DFT-r2SCAN run on A-type Lu2O3 (No. 164) finished: elastic constant C33 = 204.1 GPa, elastic constant C44 = 90.80 GPa
DFT-PBEsol run on TaSbS5 (I4mm) finished: energy of formation = -0.15 eV/atom
DFT-PBEsol run on C5 W1 Zr4 (No. 166), (0001)-plane biaxial strain: +2% finished: volume = 12.5 Å³/atom
PET-OMat-S (machine-learned potential) run on RuNiSi4 (R-3m), at 2.5 GPa finished: volume = 14.1 Å³/atom